Simulation summary

MgPb2SSe2 in P-3m1; PET-OMAD-S (machine-learned potential); C44: 40.47 GPa; polycrystalline Poisson's ratio ν (Hill average): 0.265; aggregate compressional wave velocity V$_{P}$: 3.656 km s⁻¹; polycrystalline transverse sound velocity: 2.067 km s⁻¹; elastic-constant Debye temperature T$_{D}$: 234.8 K
MnNb$_{2}$ in #139; PET-OMat-S (machine-learned potential); C44: 58.52 GPa; polycrystalline Poisson's ratio ν (Hill average): 0.348; aggregate compressional wave velocity V$_{P}$: 5.632 km s⁻¹; polycrystalline transverse sound velocity: 2.722 km s⁻¹; elastic-constant Debye temperature T$_{D}$: 362.4 K
Zn$_{2}$Ag$_{2}$Ca in #139; SevenNet-l3i5 (machine-learned potential); C44: 18.40 GPa; polycrystalline Poisson's ratio ν (Hill average): 0.420; aggregate compressional wave velocity V$_{P}$: 3.478 km s⁻¹; polycrystalline transverse sound velocity: 1.290 km s⁻¹; elastic-constant Debye temperature T$_{D}$: 158.5 K
AlHf$_{2}$TaB$_{8}$ in #191; PET-OMAD-S (machine-learned potential); C44: 51.00 GPa; polycrystalline Poisson's ratio ν (Hill average): 0.274; aggregate compressional wave velocity V$_{P}$: 6.315 km s⁻¹; polycrystalline transverse sound velocity: 3.526 km s⁻¹; elastic-constant Debye temperature T$_{D}$: 557.2 K
Rh$_{9}$TiTa$_{2}$ in #164; PET-OMat-S (machine-learned potential); C44: 126.2 GPa; polycrystalline Poisson's ratio ν (Hill average): 0.251; aggregate compressional wave velocity V$_{P}$: 5.825 km s⁻¹; polycrystalline transverse sound velocity: 3.358 km s⁻¹; elastic-constant Debye temperature T$_{D}$: 454.3 K
Tl$_{4}$CdP$_{4}$S in #160; PET-OMAD-S (machine-learned potential); C44: 22.37 GPa; polycrystalline Poisson's ratio ν (Hill average): 0.278; aggregate compressional wave velocity V$_{P}$: 3.612 km s⁻¹; polycrystalline transverse sound velocity: 2.002 km s⁻¹; elastic-constant Debye temperature T$_{D}$: 222.0 K
Ba2CaLaSb2 in P-4m2; PET-MAD-S 1.6 (machine-learned potential) (remark: doubtful: the cell is unstable against strain in DFT); C44: 16.39 GPa; polycrystalline Poisson's ratio ν (Hill average): 0.264; aggregate compressional wave velocity V$_{P}$: 3.384 km s⁻¹; polycrystalline transverse sound velocity: 1.916 km s⁻¹; elastic-constant Debye temperature T$_{D}$: 189.2 K
WIrGe in F-43m; DFT-PBEsol; C44: 71.57 GPa; Drude plasma energy ħω_p averaged over directions: 4.672 eV; (ρλ)_avg over directions: 9.668 10⁻¹⁶ Ω m²; polycrystalline Poisson's ratio ν (Hill average): 0.388; aggregate compressional wave velocity V$_{P}$: 4.597 km s⁻¹; polycrystalline transverse sound velocity: 1.969 km s⁻¹
InK$_{4}$IBr$_{4}$ in #87; DFT-PBEsol; C44: 4.09 GPa; highest zone-center phonon frequency of the computed cell: 127.8 cm^-1; ΔE$_{mix}$ vs. I4/m K$_{4}$InBr$_{5}$ and I4/m K$_{4}$InI$_{5}$: 3.433 meV/atom; polycrystalline Poisson's ratio ν (Hill average): 0.298; aggregate compressional wave velocity V$_{P}$: 2.790 km s⁻¹; polycrystalline transverse sound velocity: 1.496 km s⁻¹
CsCl-type PtSc; DFT (LDA); C44: 60.85 GPa; polycrystalline Poisson's ratio ν (Hill average): 0.373; aggregate compressional wave velocity V$_{P}$: 4.326 km s⁻¹; polycrystalline transverse sound velocity: 1.945 km s⁻¹; elastic-constant Debye temperature T$_{D}$: 255.0 K [observed: Debye temperature 227 K (CsCl type, calorimetric, extrapolated to 0 K)]
ZnNiLa$_{2}$ in #225; DFT-PBEsol; C44: 14.36 GPa; Drude plasma energy ħω_p averaged over directions: 5.053 eV; (ρλ)_avg over directions: 10.28 10⁻¹⁶ Ω m²; polycrystalline Poisson's ratio ν (Hill average): 0.383; aggregate compressional wave velocity V$_{P}$: 3.378 km s⁻¹; polycrystalline transverse sound velocity: 1.469 km s⁻¹
HgCdSTe in #160; MACE-MPA-0 (machine-learned potential); C44: 12.47 GPa; polycrystalline Poisson's ratio ν (Hill average): 0.336; aggregate compressional wave velocity V$_{P}$: 3.050 km s⁻¹; polycrystalline transverse sound velocity: 1.518 km s⁻¹; elastic-constant Debye temperature T$_{D}$: 160.2 K
RhZr$_{2}$Y in #99; MACE-MPA-0 (machine-learned potential); C44: 33.51 GPa; polycrystalline Poisson's ratio ν (Hill average): 0.324; aggregate compressional wave velocity V$_{P}$: 4.201 km s⁻¹; polycrystalline transverse sound velocity: 2.146 km s⁻¹; elastic-constant Debye temperature T$_{D}$: 254.1 K
TiRhAs in F-43m; DFT-PBEsol; C44: 78.99 GPa; polycrystalline Poisson's ratio ν (Hill average): 0.340; aggregate compressional wave velocity V$_{P}$: 5.773 km s⁻¹; polycrystalline transverse sound velocity: 2.841 km s⁻¹; elastic-constant Debye temperature T$_{D}$: 373.3 K
Ca2YMg3 in P4/mmm; PET-MAD-S 1.6 (machine-learned potential); C44: 28.06 GPa; polycrystalline Poisson's ratio ν (Hill average): 0.264
Sc$_{2}$Sr$_{2}$Si$_{2}$O in #139; DFT-PBEsol; C44: 37.09 GPa; polycrystalline Poisson's ratio ν (Hill average): 0.200; aggregate compressional wave velocity V$_{P}$: 5.855 km s⁻¹; polycrystalline transverse sound velocity: 3.586 km s⁻¹; elastic-constant Debye temperature T$_{D}$: 421.9 K
MnPtCaSi$_{2}$ in #119; MACE-MPA-0 (machine-learned potential); C44: 63.10 GPa; polycrystalline Poisson's ratio ν (Hill average): 0.256; aggregate compressional wave velocity V$_{P}$: 5.155 km s⁻¹; polycrystalline transverse sound velocity: 2.951 km s⁻¹; elastic-constant Debye temperature T$_{D}$: 379.5 K
Al4PAsSb2 in I-42m; MACE-MPA-0 (machine-learned potential); C44: 41.75 GPa; highest zone-center phonon frequency of the computed cell: 355.4 cm^-1; polycrystalline Poisson's ratio ν (Hill average): 0.295; empirically predicted hardness H$_{V}$: 4.667 GPa; aggregate compressional wave velocity V$_{P}$: 5.340 km s⁻¹; polycrystalline transverse sound velocity: 2.881 km s⁻¹
NaBaP in P-62m; PET-OMAD-S (machine-learned potential); C44: 25.14 GPa; polycrystalline Poisson's ratio ν (Hill average): 0.274; aggregate compressional wave velocity V$_{P}$: 3.949 km s⁻¹; polycrystalline transverse sound velocity: 2.205 km s⁻¹; elastic-constant Debye temperature T$_{D}$: 241.6 K
Al$_{2}$Co$_{3}$Mg in #123; PET-OMat-S (machine-learned potential); C44: 114.0 GPa; polycrystalline Poisson's ratio ν (Hill average): 0.222; aggregate compressional wave velocity V$_{P}$: 6.795 km s⁻¹; polycrystalline transverse sound velocity: 4.064 km s⁻¹; elastic-constant Debye temperature T$_{D}$: 580.4 K
Ga$_{2}$Mn$_{3}$VC$_{2}$ in #156; PET-OMat-S (machine-learned potential); C44: 107.1 GPa; polycrystalline Poisson's ratio ν (Hill average): 0.246; aggregate compressional wave velocity V$_{P}$: 6.446 km s⁻¹; polycrystalline transverse sound velocity: 3.740 km s⁻¹; elastic-constant Debye temperature T$_{D}$: 549.7 K
CuMoZrHf in #216; DFT-PBEsol; C44: 71.07 GPa; Drude plasma energy ħω_p averaged over directions: 4.825 eV; (ρλ)_avg over directions: 10.10 10⁻¹⁶ Ω m²; polycrystalline Poisson's ratio ν (Hill average): 0.329; aggregate compressional wave velocity V$_{P}$: 4.752 km s⁻¹; polycrystalline transverse sound velocity: 2.397 km s⁻¹
RbMg$_{4}$SbBi$_{2}$ in #123; SevenNet-l3i5 (machine-learned potential); C44: 3.08 GPa; polycrystalline Poisson's ratio ν (Hill average): 0.363; aggregate compressional wave velocity V$_{P}$: 2.338 km s⁻¹; polycrystalline transverse sound velocity: 1.086 km s⁻¹; elastic-constant Debye temperature T$_{D}$: 114.0 K
IrRh2Pt in I-4m2; SevenNet-l3i5 (machine-learned potential); C44: 139.8 GPa; polycrystalline Poisson's ratio ν (Hill average): 0.348; aggregate compressional wave velocity V$_{P}$: 5.037 km s⁻¹; polycrystalline transverse sound velocity: 2.433 km s⁻¹; elastic-constant Debye temperature T$_{D}$: 332.4 K